Compound  System  Theory  Remark  Result
AlN (space group P63mc) doped with 1.3×10²¹ cm⁻³ Si (2.78% of the Al sublattice)  periodic array of neutral dopants, at the undoped r2SCAN lattice, site symmetry m, no spin-orbit coupling  TASK on r2SCAN geometries  not checked against measurements; another form is close in energy, and other methods may prefer it  Si contribution to the conduction band minimum 3.5 %; exchange splitting of the conduction band minimum (minority minus majority spin) -0.093 eV
amorphous oxide of In and Ga in the atomic ratio 2:1  Ga atom (with a share of the trapped electrons; neighbours O at 1.86, 1.91 and 1.98 Å; nearest metal In at 2.62 Å; 2.75 Å from the defect) at an O vacancy holding one H (charge -1; as H on metal; the missing O was bonded to 2 In and 1 Ga; nearest metals In at 1.9 Å, In at 2.0 Å, Ga at 2.8 Å, In at 3.4 Å and In at 3.4 Å)  HSE06 on r2SCAN geometries  such values missed their lab check; a learned potential made the glass; it may ionize in a larger cell; metals trap two of the electrons, and in HSE06 such forms are almost never as stable as charge +1; includes a lasting rearrangement of the glass  C_Q(⁷¹Ga) 30.8 MHz; quadrupolar asymmetry 0.62
amorphous oxide of In and Zn in the atomic ratio 5:1  O atom (bonded to 4 In; 3.92 Å from the defect) at an O vacancy holding two H (charge +2; as one H on metal and a hydroxyl; the missing O was bonded to 2 In and 1 Zn; nearest metals Zn at 1.9 Å, In at 2.3 Å, In at 2.5 Å, Zn at 2.7 Å and In at 3.4 Å)  DFT (r2SCAN)  not checked against measurements; a learned potential made the glass; without the cell's charged background, about 0.2 eV higher per unit of positive charge; with the core hole its sign may differ  O 1s binding energy shift without final-state effects, relative to the O average in the defect-free film 0.00 eV; initial-state ΔBE(O 1s) vs. the same atom without the defect -0.05 eV
amorphous mixed oxide of indium, gallium and zinc in the atomic proportions 5:1:6  O atom (neighbours Zn at 1.96 Å (which has 4 O), In at 2.13 Å (5 O), In at 2.17 Å (6 O), In at 2.22 Å (5 O)), defect-free, quenched sample 7, 1 eV broadening, energy scale calibrated to ZnO's measured peak  LAK with a full core hole on r2SCAN geometries  such values missed their lab check; a learned potential made the glass  O K-edge onset energy (σ = 0.25 Mb) 531.72 eV; centre of gravity of the oxygen K-edge X-ray absorption spectrum over 528–548 eV 538.41 eV; 1st peak energy in O K-XANES (of 3 peaks) 533.6 eV; E_peak (O K-edge XAS, 2nd of 3 peaks) 540.5 eV; O K-edge photoabsorption peak location (no. 3 of 3) 543.1 eV
shorted metal-ferroelectric-metal structure of Pca2_1 Hf0.5Zr0.5O2(001) with Mo(110) as top and bottom electrodes  8 cation planes thick, ordered alloy, bcc Mo strained to fit the film, abrupt single-domain model, polarization counted from cubic fluorite, polarized from bottom to top, with one added O atom between cation planes 4 and 5 from the bottom, one per 79 Å², neutral cell  r2SCAN+rVV10  not checked against measurements  shortest relaxed distance from the inserted O to a Zr 2.66 Å; distance from the added O to the nearest O (after relaxation) 1.46 Å; shortest relaxed distance from the inserted O to a Hf 2.10 Å
bare Ir(111)  band of the Ir-O stretch of O bonded to Ir and Mo (one mode per cell) at the reacting site after the step MoOCl4 → MoOCl3* + Cl*, 1.0 nm² cell  rev-vdW-DF2  such values missed their lab check in r2SCAN+rVV10; the product may have lower forms  vibrational frequency in the harmonic approximation 398 1/cm
clean Cu(111)  C atom (in CH3; bonded to 3 H, and to 3 Cu of the surface; one of 2 alike) of the adsorbed product of the step AlMe2* → AlMe* + Me* (earlier: AlMe3 monomer dissociates at its bond to Me), coverage 1.14 per nm²  RPBE ΔSCF on r2SCAN+rVV10 geometries  its lab check passed, but had no case like this; the product may have lower forms  EB(C 1s) (EF = 0, calibrated to one experimental line) 283.79 eV
exchange reaction Mo(CH3)F5(g) + Al(CH3)3(g) → Mo(CH3)2F4(g) + Al(CH3)2F(g)  -  PW6B95-D3(BJ)//ωB97X-D3(BJ) (ωB97X-V for some structures)  not checked against measurements  enthalpy barrier at 298 K with respect to the free reactants on the singlet potential energy surface -49.0 kJ/mol